DFT results

* bare TiN(100), inhibitor layer of butylphosphonic acid (bound by BuPO3H2 → PC4H10O3* + ½ H2), 1.78 nm² cell: r2SCAN+rVV10 (remark: this method missed its lab check on layers' densities and losses; its electronic state is in doubt) reaction energy per added molecule (from 3.9 to 4.5 per nm²) -3.71 eV, reaction energy per added molecule (from 4.5 to 5 per nm²) -3.52 eV, reaction energy per added molecule (from 5 to 5.6 per nm²) -3.58 eV, reaction energy per added molecule (from 5.6 to 6.2 per nm²) 6.94 eV
* bare Mo(110), inhibitor layer of trimethoxy(propyl)silane (bound by Si(nPr)(OMe)3 → SiC5H13O2* + CH2O* + ½ H2), 1.54 nm² cell: RPBE//r2SCAN+rVV10 (remark: r2SCAN+rVV10 missed its lab check on layers' densities and losses; its electronic state is in doubt; the first product reacted further) reaction energy per added molecule (from 2 to 2.6 per nm²) 4.53 eV
* pristine α-Al2O3(0001), ordered monolayer of the sulfonic acid C6H6O3S (R-SO3H → RSO3* + H*, R = phenyl, H* on a surface anion): rev-vdW-DF2 (remark: not checked against measurements; a small difference, which magnifies errors) reaction energy per added molecule (on going from 2.56 to 3.41 per nm², negative if favourable) -2.6 eV
* a-SiO2 (4.1 OH/nm²), inhibitor layer of butylamine (bound by BuNH2 + OH* → C4H10N* + H2O), slab cell with a surface area of 1.45 nm²: optB88-vdW//r2SCAN+rVV10 (remark: r2SCAN+rVV10 missed its lab check on layers' densities and losses; one patch of a glass that a learned potential made; the full layer is unfavourable at 200 °C and 100 Pa; the slab has a lower form; this layer may not form) reaction energy per added molecule (from 2.8 to 3.4 per nm²) 0.16 eV, reaction energy per added molecule (from 3.4 to 4.1 per nm²) 0.82 eV
* pristine (100) facet of Cu, ordered monolayer of the phosphonic acid C2H7O3P (R-PO(OH)2 → RPO3H* + ½ H2, R = ethyl): rev-vdW-DF2 (remark: not checked against measurements; a small difference, which magnifies errors) reaction energy per added molecule (on going from 3.94 to 4.51 per nm², negative if favourable) -1.9 eV
* clean (110) surface of tungsten, inhibitor layer of octylphosphonic acid (bound by OctPO3H2 → PC8H18O3* + ½ H2), slab cell with a surface area of 1.48 nm²: RPBE//r2SCAN+rVV10 (remark: r2SCAN+rVV10 missed its lab check on layers' densities and losses) reaction energy per added molecule (from 4 to 4.7 per nm²) 1.23 eV
* amorphous Si3N4 with 4.3 F and 4.3 NH per nm², inhibitor layer of aniline (bound by aniline → C6H6N* + H*, opening a bond of the surface), 1.16 nm² cell: HSE06-D3(BJ)//r2SCAN+rVV10 (remark: r2SCAN+rVV10 missed its lab check on layers' densities and losses; one patch of a glass that a learned potential made; the slab has a lower form; this layer may not form) reaction energy per added molecule (from 0 to 0.9 per nm²) -1.66 eV, reaction energy per added molecule (from 0.9 to 1.7 per nm²) -1.30 eV, reaction energy per added molecule (from 1.7 to 2.6 per nm²) -1.16 eV, reaction energy per added molecule (from 2.6 to 3.4 per nm²) -0.92 eV, reaction energy per added molecule (from 3.4 to 4.3 per nm²) -0.49 eV
* a-HfO2 (6.7 OH/nm²), inhibitor layer of methanethiol (bound by MeSH + OH* → CH3S* + H2O), slab cell with a surface area of 1.19 nm²: rev-vdW-DF2//r2SCAN+rVV10 (remark: r2SCAN+rVV10 missed its lab check on layers' densities and losses; one patch of a glass that a learned potential made) reaction energy per added molecule (from 0 to 0.8 per nm²) 0.08 eV, reaction energy per added molecule (from 0.8 to 1.7 per nm²) 0.14 eV, reaction energy per added molecule (from 1.7 to 2.5 per nm²) -0.12 eV, reaction energy per added molecule (from 2.5 to 3.3 per nm²) 0.27 eV, reaction energy per added molecule (from 3.3 to 4.2 per nm²) 0.67 eV